Calculated properties

LAK on r²SCAN geometries run on low-density amorphous structure of InGaZnO4 at 5.53 grams per cubic centimetre, Ga atom (bonded to 4 O; 3.75 Å from the defect) at interstitial H (charge +1; as a hydroxyl; nearest metals Ga at 2.4 Å, In at 2.7 Å, Ga at 2.8 Å, Zn at 2.9 Å and Ga at 2.9 Å) (remark: such values missed their lab check; a learned potential made the glass) finished: NQCC C_Q for Ga-71 = -10.8 MHz